DFT results

When monolayer Al2SSe2 in the α-In2Se3 structure with atomic sequence S–Al–Se–Al–Se from bottom to top (the polar form is the one with its fourfold metal below, uniform polarization reversal at fixed lattice, starting with the fourfold metal below and sixfold above, s is the path length over all atoms) is calculated with r2SCAN+rVV10 (remark: not checked against measurements), the vacuum-to-vacuum electrostatic potential step (top minus bottom, s = 4.66 Å) is 2.10 V.